adsorbate-free Cu(111) surface, ordered monolayer of the thiol C10H5F17S (R-SH → RS* + ½ H2, R = 1H,1H,2H,2H-perfluorodecyl), 3.64 molecules/nm², 2 per cell
functional: rev-vdW-DF2
remark: not checked against measurements
φ (uncoated substrate): 5.05 eV

bare Mo(110), ordered monolayer of the carboxylic acid C13H10O2 (R-COOH → RCOO* + ½ H2, R = biphenyl-4-yl), 4.09 molecules per nm², 2 per cell
functional: BEEF-vdW on rev-vdW-DF2 geometries
remark: not checked against measurements
φ (uncoated substrate): 4.80 eV